First-principles data

[optB88-vdW//rev-vdW-DF2] RuH2(PF3)2 adsorbed on Al/Ru-terminated RuAl(110) (remark: the same calculation in rev-vdW-DF2 missed its lab check; a bond is so stretched that an adsorbate may be little more than its pieces; a ligand is bound by another atom than usual): formation energy ΔEf with respect to solid ruthenium and gaseous HF, PH3 and H2 = -5.84 eV
[PBEsol on HSE06 geometries] o-HfO2 (Pca2_1, no. 29), F_O-Al_Hf complex, charge -1, spin 1/2, on the O site with 3 Hf at a mean 2.10 Å, about C1 symmetry, nucleus: Hf with 7 O at 2.04 to 2.27 Å, 5.94 Å from the atom with the most spin (remark: hardly checked against measurements for such a metal; this charge is never the stable one; the electron may be partly the host's own; the orbital term is left out, and may be large; the isotropic part lacks core polarization): ¹⁷⁷Hf Fermi contact hyperfine interaction = 14.6 MHz, dipolar ¹⁷⁷Hf hyperfine coupling constant T (A∥ = a_iso + 2T) = 0.41 MHz
[r²SCAN] rhombohedral LaAlO3 (R-3c), Sb on Al's site, net spin 1 μB at charge +1 and 0 μB at charge 0 (remark: one charge is never the lowest (negative U); such values missed their lab check): energy released on relaxing charge state +1 from the equilibrium geometry of charge state 0 to its own = 1.41 eV, Huang–Rhys factor in charge state +1, starting from the geometry of charge state 0 = 58, effective harmonic phonon energy of the q = +1 potential energy curve in the +1/0 configuration coordinate diagram = 20 meV, effective harmonic phonon energy of the q = 0 potential energy curve in the +1/0 configuration coordinate diagram = 36 meV, PL band width W(0 K) for hole capture by the 0 state = 0.54 eV
[r²SCAN] W5Si3 (I4/mcm, no. 140), W5Si3-type structure, in shear on (110) along [1-11], other stresses relaxed: strain perpendicular to the slip plane at a shear strain of 21% = 3.4 %, strain perpendicular to the slip plane at a shear strain of 22.8% = 4.1 %, strain perpendicular to the slip plane at a shear strain of 24.5% = 4.8 %
[ωB97M-V//ωB97X-D3(BJ)] AlH(CH3)2 + HBr → AlH(CH3)Br + CH4 (gas-phase protonolysis): ΔH of reaction at 298 K = -167.3 kJ/mol, Gibbs free energy of reaction at 100 °C and 1 bar = -164.1 kJ/mol, Gibbs free energy of reaction at 200 °C and 1 bar = -163.3 kJ/mol, Gibbs free energy of reaction at 300 °C and 1 bar = -162.4 kJ/mol, Gibbs free energy of reaction at 400 °C and 1 bar = -161.3 kJ/mol
[harmonic transition-state theory on r2SCAN+rVV10//rev-vdW-DF2] hfac ligand transfer from BHOC(CF3)(CHC(CF3)(O))* to the Ir(100) surface to give BH*, hfac: hexafluoroacetylacetonate (remark: the same calculation in rev-vdW-DF2 missed its lab check on barriers): log10 of the forward rate constant in s⁻¹ at 200 °C = 6.5, log10 of the forward rate constant in s⁻¹ at 300 °C = 7.6, log10 of the forward rate constant in s⁻¹ at 400 °C = 8.4, log10(k_rev/s⁻¹) at 300 °C, per site at unit coverages = 2.1
[ωB97M-V//r2SCAN+rVV10] bulk ZnF2 crystal (P42/mnm), etch reaction ZnF2(s) + 2 PEt3(g) → ZnF2(PEt3)2(g) (remark: only r2SCAN+rVV10 has a lab check's verdict): overall reaction energy, normalized per atom removed = 0.57 eV
[harmonic transition-state theory on r2SCAN+rVV10//rev-vdW-DF2] the reaction HCOOH* → CHOH* + O* on Rh(111) precovered with 1.9 (MeCp) per nm², 1.57 nm² cell (remark: the same calculation in rev-vdW-DF2 missed its lab check on clean surfaces' barriers; the slab's lower magnetic state isn't used): log10 of the forward rate constant in s⁻¹ at 200 °C = 2.4, log10 of the forward rate constant in s⁻¹ at 300 °C = 4.1, log10 of the forward rate constant in s⁻¹ at 400 °C = 5.3, log10(k_rev/s⁻¹) at 300 °C, per site at unit coverages = 5.0, log10 γ (reaction probability per gas-phase collision with the surface, no blocking by the layer, 300 °C) = -5.6